r2SCAN shifted to the HSE06 gap gives Cs2Cu(CO3)2 [C2/m, no. 12] a refractive index in the long-wavelength limit of 1.65, an optical permittivity ε_opt of 2.73, a real part of the complex refractive index at 589 nm of 1.70, a Δn(λ → ∞) of 0.266, an optical anisotropy Δn (589 nm) of 0.339 and a V-number of 17.

r2SCAN shifted to the HSE06 gap predicts that strontium magnesium titanium oxide (SrMg2Ti2O7) [Imm2, no. 44] has a refractive index in the long-wavelength limit of 2.06, an optical permittivity ε_opt of 4.23, a real part of the complex refractive index at 589 nm of 2.12, a Δn(λ → ∞) of 0.059, an optical anisotropy Δn (589 nm) of 0.077 and a V-number of 25.

r2SCAN+rVV10 shifted to the HSE06 gap predicts that cesium mercury bromide (CsHg3Br7) [C2/m, no. 12] has a refractive index in the long-wavelength limit of 2.06, an optical permittivity ε_opt of 4.26, a real part of the complex refractive index at 589 nm of 2.16, a Δn(λ → ∞) of 0.403, an optical anisotropy Δn (589 nm) of 0.474 and a V-number of 13.

r2SCAN shifted to the HSE06 gap gives SrNb2O6 (strontium metaniobate) [P-31m, no. 162] a refractive index in the long-wavelength limit of 2.03, an optical permittivity ε_opt of 4.11, a real part of the complex refractive index at 589 nm of 2.08, a Δn(λ → ∞) of 0.136, an optical anisotropy Δn (589 nm) of 0.151 and a V-number of 29.